AgCu2PS4 (Pmn21), Fe_{Cu}, sublattice concentration 1/8; HSE; theoretical widest gap near the Fermi level 1.647 eV; theoretical gap between filled and empty levels 1.647 eV; net spin moment of the cell 3 μB; largest spin moment on one atom 2.825 μB
Ta2O5 (Pmmn); PBEsol+SOC; theoretical widest gap near the Fermi level 2.303 eV; theoretical gap between filled and empty levels 2.303 eV [measured: Ta2O5 (phase not stated): band gap = 3.9 eV]
strontium orthogermanate (P21/c), Si_{O} (site 3 of 4), sublattice concentration 1/16; HSE; theoretical widest gap near the Fermi level 2.196 eV; theoretical gap between filled and empty levels 2.196 eV
Sn2PtS4Se2, freestanding sheet; HSE12; theoretical widest gap near the Fermi level 2.355 eV; theoretical gap between filled and empty levels 2.355 eV
Cs3ReO5 (Cmcm), neutral Vac_{O} (site 1 of 3), 36 atoms per supercell; DD-r2SCANH; theoretical widest gap near the Fermi level 3.782 eV; theoretical gap between filled and empty levels 3.782 eV
BaH2Cu3V2O10 (C2/m), neutral V-on-Cu antisite (2-fold site), 36-atom cell; r2SCAN+D3(BJ)-ATM (remark: not the ground state); theoretical widest gap near the Fermi level 0.724 eV; theoretical gap between filled and empty levels 0.000 eV
wolframite-type zinc tungsten oxide, Br_{O} (3-fold site), sublattice concentration 1/16; HISS; theoretical widest gap near the Fermi level 2.328 eV; theoretical gap between filled and empty levels 2.288 eV; net spin moment of the cell 1 μB; largest spin moment on one atom 0.464 μB
alpha-strontium carbodiimide, Ge_{N} (site 1 of 2), sublattice concentration 1/16; r²SCAN; theoretical widest gap near the Fermi level 1.935 eV; theoretical gap between filled and empty levels 0.516 eV